- NH4At (P-43m), (110)-oriented surface, 15.4 Å slab: HISS computed energy gap 3.54 eV
- ZrSe2Br2 (P-1), nanosheet, 1-layer-thick film: LDA valence band maximum below the vacuum level 6.05 eV